DFT results

* ZnCuLaMg in F-43m, No. 216, neutral Zn on the Mg site, calculated in a cell of 32 atoms: rMS-RPBEl electronic DOS in a window of about ±0.4 eV centered on the Fermi energy 0.543 states/eV per atom
* NbZr2HfN4 in P4/mmm, No. 123, (110) face, 11.2 Å slab: PBEsol surface energy 1.5 J/m2
* Ru3W3NbTa5 in Pm, No. 6, neutral Ta on the Ru site (site 3 of 3), pure-element reservoirs, 24-atom supercell: r²SCAN+D3(BJ) formation energy E_f 1.0 eV
* PtTa in Pmma, No. 51, (001) face, 5.0 Å slab: HSE06 (remark: doubtful: it includes the strain energy of another functional's geometry) surface energy 2.5 J/m2
* Sr7Pd2Ag2 in Imm2, neutral Sr vacancy (next to 3 Ag and 2 Pd), 33-atom cell, from the pure elements: optB88-vdW (remark: doubtful: it includes the strain energy of another functional's geometry) formation energy E_f 1.3 eV
* Ge2SSe in P3m1, As substituting for S (site 1 of 3), 1 in 12: PET-MAD-S 1.6 (machine-learned potential) (remark: doubtful: it relaxed to a cell whose proportions differ from the given one's by over 8%) substitution energy E_sub 0.7 eV
* IrKCs2O6 in Fm-3m, No. 225: r²SCAN cell parameter a 8.988 Å
* WMoRu6 in P-3m1, (10-10) surface, 9.4 Å film: HSEsol electronic DOS in a window of about ±0.2 eV centered on the Fermi energy 0.589 states/eV per atom
* Ni3PtFe3Mn in Imm2, No. 44, (010) face, 9.0 Å slab: HSE06 calculated electronic band gap 0.0 eV
* SnSbTe3 in P2_1/m, No. 11, P incorporated on the Sb sublattice, 1/8 substitution: LDA (remark: doubtful: it includes the strain energy of another functional's geometry) substitution energy E_sub 0.7 eV
* Pt4S5Te3 in Pm, No. 6, nanosheet, 2 monolayers: TASK electronic DOS in a window of about ±0.2 eV centered on the Fermi energy 0.107 states/eV per atom
* MoSc2MgO6 in R3, No. 146, neutral Mg on the Sc site (site 1 of 2), calculated in a cell of 40 atoms: r²SCAN average outward movement of the atoms coordinating the defect site 0.007 Å, maximum host-atom displacement 0.059 Å
* Al2InZn2, thin film exposing the (100) face, around 10 Å in thickness, indices relative to the ordered structure's axes, outermost In exchanged for Sn: PBEsol (remark: doubtful) electronic DOS in a window of about ±0.2 eV centered on the Fermi energy 0.447 states/eV per atom
* Ga3InP2As2 in Amm2, No. 38, neutral missing Ga atom (site 1 of 2), pure-element reservoirs, 32-atom supercell: r²SCAN (remark: doubtful) formation energy E_f 3.9 eV
* ZnMgS2 in I-42d, No. 122, (110) face, 5.9 Å slab: r²SCAN calculated electronic band gap 3.4 eV
* Si4CGe3 in I-42m, N substituting for C, 1 in 8: HSE06 (remark: doubtful: it includes the strain energy of another functional's geometry) substitution energy E_sub 0.3 eV